Simulation summary

crystal	space group	system	theory	Seebeck coefficient with 10²¹ electrons per cm³ at 600 K by AMSET [μV/K]	peak power factor with electrons at 600 K by AMSET [μW/(cm K²)]	peak figure of merit with electrons at 600 K for an assumed lattice
barium aluminum niobate	No. 225	temperature: 600, bands: hse06, carriers: electrons, doping: 21	AMSET (r2SCAN's bands fitted to HSE06's, with spin-orbit coupling)	-157	54.9	1.39